Calculated properties

Task: estimate the r2SCAN result for MoNb3Ru2 [Cmmm, No. 65].
Answer: electron-phonon coupling constant λ 0.679 and electrons' mean free path at 300 K 6.491 nm